{"compound": "free-standing (111) slab of nonpolar orthorhombic (Pbcn) Hf0.5Zr0.5O2 with 5 cation layers", "system": "indexed using lattice parameters 4.9, 5.7 and 5.2 Å, alternating planes of hafnium and zirconium, uptake of 4 H2O per 48 Å² cell on each face", "method": "LDA on r2SCAN+rVV10 geometries", "remark": "not checked against measurements; some molecules are loosely bound and turn easily; sensitive to the arrangement of H", "absolute vacuum-level difference between the two surfaces [eV]": 0.74}
{"compound": "free-standing HfO2 slab (parent phase: tetragonal P42/nmc, orientation: (110), cation layers: 6)", "system": "HCl adsorbed on both surfaces at 1 per 26 Å² each, indexed to lattice parameters 3.6, 3.6 and 5.2 Å", "method": "PBEsol on r2SCAN+rVV10 geometries", "remark": "not checked against measurements; the film left that phase as it relaxed, and what it became depends on the search; sensitive to the arrangement of H", "absolute vacuum-level difference between the two surfaces [eV]": 0.00}
{"compound": "a free-standing (100) film of 6 cation layers cut from polar orthorhombic (Pca21) ZrO2", "system": "polar axis c, with 1 HF taken up on each face per 26 Å² cell", "method": "r2SCAN on r2SCAN+rVV10 geometries", "remark": "not checked against measurements; sensitive to the arrangement of H", "absolute vacuum-level difference between the two surfaces [eV]": 0.00}